Computed values

Formula & Case & Method & Remark & IAO-derived net atomic charge q(C) in the ground state [e] \\
\hline
model 4 of SiO$_{2}$ on polar 4H-SiC surfaces & C atom (bonded to 1 P at 1.80 Å and 3 Si at 1.90 to 1.94 Å; bonded to the added P; 1.3 Å into the 4H-SiC from the interface at the Si face (0001) of 4H-SiC) at a C dangling bond (backed by three C, a C on a Si site of the top layer) with P in place of the C (charge +1; spin moment 1 μB; 0.8 Å into the 4H-SiC from the interface at the Si face (0001) of 4H-SiC) in a stack & HSE06 & one small model of the interface & -1.02 \\